r2SCAN meta-GGA gives an O atom (bonded to 3 In and 1 Ga; 2.66 Å from the defect) at interstitial H (charge +1; as a hydroxyl; nearest metals Ga at 2.4 Å, In at 2.7 Å, Ga at 2.8 Å, In at 2.9 Å and In at 3.1 Å) in amorphous In-Ga oxide (In:Ga = 1:1) (remark: not checked against measurements; a learned potential made the glass; includes a lasting rearrangement of the glass; without the cell's charged background, about 0.2 eV higher per unit of positive charge; with the core hole its sign may differ) an initial-state oxygen 1s core-electron binding energy minus its mean value in the film without defects of 0.38 eV and an initial-state O 1s core-level binding energy shift relative to the same atom in the defect-free structure of 0.26 eV.

r2SCAN meta-GGA predicts that an O atom (bonded to 2 Ga and 1 Zn; 3.90 Å from the defect) at interstitial H (charge +1; as a hydroxyl; nearest metals Ga at 2.4 Å, Zn at 2.5 Å, In at 2.7 Å, Ga at 2.8 Å and In at 3.1 Å) in non-crystalline InGaZnO<sub>4</sub> (remark: not checked against measurements; a learned potential made the glass; without the cell's charged background, about 0.2 eV higher per unit of positive charge; with the core hole its sign may differ) has an initial-state oxygen 1s core-electron binding energy minus its mean value in the film without defects of 0.13 eV and an initial-state O 1s core-level binding energy shift relative to the same atom in the defect-free structure of 0.06 eV.

r2SCAN meta-GGA predicts that an O atom (bonded to 3 In; 3.72 Å from the defect) at interstitial H (charge -1; as H on metal; nearest metals Ga at 1.8 Å, In at 1.8 Å, Zn at 2.9 Å, In at 3.0 Å and In at 3.3 Å) in a-In–Ga–Zn–O with cation ratio In:Ga:Zn = 3:1:2 (remark: not checked against measurements; a learned potential made the glass; usually not the lowest form at this charge; without the cell's charged background, about 0.2 eV higher per unit of positive charge; with the core hole its sign may differ) has an initial-state oxygen 1s core-electron binding energy minus its mean value in the film without defects of -0.74 eV and an initial-state O 1s core-level binding energy shift relative to the same atom in the defect-free structure of 0.11 eV.

r2SCAN meta-GGA predicts that an O atom (bonded to 3 In and 1 Ga; 2.67 Å from the defect) at interstitial H (charge -1; as a hydroxyl; nearest metals In at 2.6 Å, Zn at 2.6 Å, In at 2.6 Å, In at 2.6 Å and Zn at 2.7 Å) in a-In–Ga–Zn–O with cation ratio In:Ga:Zn = 2:1:1 (remark: not checked against measurements; a learned potential made the glass; it may ionize in a larger cell; metals trap two of the electrons, and in HSE06 such forms are almost never as stable as charge +1; without the cell's charged background, about 0.2 eV higher per unit of positive charge; with the core hole its sign may differ) has an initial-state oxygen 1s core-electron binding energy minus its mean value in the film without defects of -0.08 eV and an initial-state O 1s core-level binding energy shift relative to the same atom in the defect-free structure of 0.12 eV.

r2SCAN meta-GGA predicts that an O atom (bonded to 3 Ga; 3.87 Å from the defect) at an O vacancy (charge 0; the missing O was bonded to 3 In; nearest metals In at 1.8 Å, In at 2.0 Å, In at 2.6 Å, Ga at 3.4 Å and Ga at 4.0 Å) in amorphous In-Ga-Zn oxide (In:Ga:Zn = 1:2:1) (remark: not checked against measurements; a learned potential made the glass; includes a lasting rearrangement of the glass; with the core hole its sign may differ) has an initial-state oxygen 1s core-electron binding energy minus its mean value in the film without defects of 0.70 eV and an initial-state O 1s core-level binding energy shift relative to the same atom in the defect-free structure of 0.08 eV.

r2SCAN meta-GGA predicts that an O atom (bonded to 2 In, 1 Ga and 1 Zn; 3.82 Å from the defect) at an O vacancy holding one H (charge +1; as H on metal; the missing O was bonded to 2 In, 1 Ga and 1 Zn; nearest metals Ga at 1.8 Å, In at 2.1 Å, Zn at 2.5 Å, In at 2.5 Å and In at 3.6 Å) in a-In–Ga–Zn–O with cation ratio In:Ga:Zn = 2:3:1 (remark: not checked against measurements; a learned potential made the glass; without the cell's charged background, about 0.2 eV higher per unit of positive charge; with the core hole its sign may differ) has an initial-state oxygen 1s core-electron binding energy minus its mean value in the film without defects of 0.36 eV and an initial-state O 1s core-level binding energy shift relative to the same atom in the defect-free structure of 0.02 eV.

r2SCAN meta-GGA predicts that an O atom (bonded to 2 In, 1 Ga and 1 Zn; 2.65 Å from the defect) at interstitial H (charge -1; as H on metal; nearest metals Zn at 1.5 Å, In at 2.0 Å, In at 3.3 Å, Zn at 3.6 Å and In at 3.7 Å) in a-In–Ga–Zn–O with cation ratio In:Ga:Zn = 1:1:2 (remark: not checked against measurements; a learned potential made the glass; usually not the lowest form at this charge; includes a lasting rearrangement of the glass; without the cell's charged background, about 0.2 eV higher per unit of positive charge; with the core hole its sign may differ) has an initial-state oxygen 1s core-electron binding energy minus its mean value in the film without defects of -0.54 eV and an initial-state O 1s core-level binding energy shift relative to the same atom in the defect-free structure of -0.22 eV.